1. Al-doped polar orthorhombic ZrO2 (Pca2₁) with Al on 12.5% of cation sites, compensating vacancies on 3.12% of O sites, and the dopants filling adjacent cation planes normal to b in turn, Zr28Al4O62 cell at zero stress, coherent polarization reversal along the Pbcm pathway, O ions moving across the cation planes: HSE06 on r2SCAN+rVV10 geometries (remark: not checked against measurements; the polar phase is strongly distorted; includes an atom's hop to another site) switching barrier 184.8 meV per formula unit
2. wurtzite AlN with Ga on 8.33% of the cation sites and Y on 8.33% of the cation sites, stress-free, one quasi-random Al40Ga4Y4N48 cell, uniform polarization reversal through the layered hexagonal structure: r2SCAN+rVV10 (remark: not checked against measurements) switching barrier 246.7 meV per formula unit, energy of the reversed state relative to the start, with the dopants left in place 2.6 meV per formula unit
3. Lu-doped wurtzite GaN with Lu on 33.3% of cation sites, (0001) film, +2% biaxial strain, Ga32Lu16N48 SQS cell, homogeneous polarization switching via the h-BN-like structure: DFT-r2SCAN (remark: not checked against measurements) switching barrier 255.6 meV per formula unit, energy of the reversed state relative to the start, with the dopants left in place 1.3 meV per formula unit, spontaneous polarization (half the charge switched along c) 100.9 μC/cm²
4. polar orthorhombic (Pca21) HfO2 with La on 6.25% of the cation sites and Ta on 6.25% of the cation sites, (001) film at -2% biaxial strain, one quasi-random Hf28La2Ta2O64 cell, uniform polarization reversal with the polar and spacer layers swapping roles: DFT (LDA) (remark: not checked against measurements) switching barrier 54.5 meV per formula unit, energy of the reversed state relative to the start, with the dopants left in place -3.0 meV per formula unit, spontaneous polarization (half the charge switched along c) 59.5 μC/cm²